Simulation summary

Within ωB97M-V//ωB97X-D3(BJ), gaseous MnS2 (name: manganese disulfide) (remark: spin-contaminated) is found to have a S 3p share of the extra electron's orbital in the relaxed anion of 92 %, a Mn 3d share of the extra electron's orbital in the relaxed anion of 4 % and a root-mean-square radius of the extra electron's orbital in the relaxed anion of 2.4 Å.
gaseous Et2S2 (name: diethyl disulfide) was studied in ωB97M-V//ωB97X-D3(BJ), where its S 3p share of the extra electron's orbital in the relaxed anion equals 92 % and its root-mean-square radius of the extra electron's orbital in the relaxed anion equals 2.1 Å.
gaseous SF2 (name: sulfur difluoride) was studied in ωB97M-V//ωB97X-D3(BJ), where its S 3p share of the extra electron's orbital in the relaxed anion equals 81 %, its F 2p share of the extra electron's orbital in the relaxed anion equals 18 % and its root-mean-square radius of the extra electron's orbital in the relaxed anion equals 1.4 Å.